First-principles data

According to B3LYP-D4/C-PCM with no outer waters, the [MoO3(C6H5O)]⁻ anion in water (tetrahedral, singlet, ligand bound by 1 phenolic O; ligand, in any protonation state: phenolate) has a ZPE correction of 269.8 kJ/mol and a coordination number of Mo of 4.
According to B3LYP-D4/C-PCM with no outer waters, the [NbF6]⁻ anion in water (octahedral, S = 0) has a ZPE correction of 30.7 kJ/mol, a symmetric Nb–L stretch frequency (harmonic) of 655 cm^-1 and a coordination number of Nb of 6.
At the B3LYP-D4/C-PCM with no outer waters level, aqueous C6H5O⁻ (singlet; ligand, in any protonation state: phenolate) shows a ZPE correction of 240.1 kJ/mol.
According to B3LYP-D4/C-PCM with no outer waters, [PtCl6]²⁻(aq) (octahedral, S = 0) has a ZPE correction of 18.6 kJ/mol, a symmetric Pt–L stretch frequency (harmonic) of 315 cm^-1 and a coordination number of Pt of 6.
At the B3LYP-D4/C-PCM with no outer waters level, [PbF4]²⁻(aq) (see-saw coordination, S = 0 state) shows a ZPE correction of 9.8 kJ/mol, a symmetric Pb–L stretch frequency (harmonic) of 332 cm^-1 and a coordination number of Pb of 4.
At the B3LYP-D4/C-PCM with no outer waters level, [In(C2O4)3]3− in water (distorted octahedral, singlet, ligand bound by 6 carboxyl O; ligand, in any protonation state: oxalate) shows a ZPE correction of 204.1 kJ/mol and a coordination number of In of 6.
At the B3LYP-D4/C-PCM with no outer waters level, [CoF6]3− in water (octahedral, S = 0) (remark: a species may have a lower form) shows a ZPE correction of 30.1 kJ/mol, a symmetric Co–L stretch frequency (harmonic) of 477 cm^-1 and a coordination number of Co of 6.
At the B3LYP-D4/C-PCM with no outer waters level, aqueous [MoO3(C2H2O3)]²⁻ (distorted trigonal bipyramidal, singlet, ligand bound by 1 alcohol O and 1 carboxyl O; ligand, in any protonation state: glycolate) shows a ZPE correction of 139.5 kJ/mol and a coordination number of Mo of 5.
According to B3LYP-D4/C-PCM with no outer waters, [VO4]3− in water (tetrahedral configuration, multiplicity 1) has a ZPE correction of 27.8 kJ/mol, a symmetric V–L stretch frequency (harmonic) of 819 cm^-1 and a coordination number of V of 4.
At the B3LYP-D4/C-PCM with no outer waters level, [CdF4]²⁻(aq) (tetrahedral configuration, multiplicity 1) shows a ZPE correction of 10.7 kJ/mol, a symmetric Cd–L stretch frequency (harmonic) of 386 cm^-1 and a coordination number of Cd of 4.
At the B3LYP-D4/C-PCM with no outer waters level, [MnO4]²⁻(aq) (tetrahedral, doublet) shows a ZPE correction of 28.2 kJ/mol, a symmetric Mn–L stretch frequency (harmonic) of 863 cm^-1 and a coordination number of Mn of 4.
According to B3LYP-D4/C-PCM with no outer waters, aqueous [RhCl6]³⁻ (octahedral, singlet) has a ZPE correction of 16.6 kJ/mol, a symmetric Rh–L stretch frequency (harmonic) of 266 cm^-1 and a coordination number of Rh of 6.
At the B3LYP-D4/C-PCM with no outer waters level, C6H4O2²⁻ dissolved in water (singlet; ligand, in any protonation state: catecholate) shows a ZPE correction of 218.0 kJ/mol.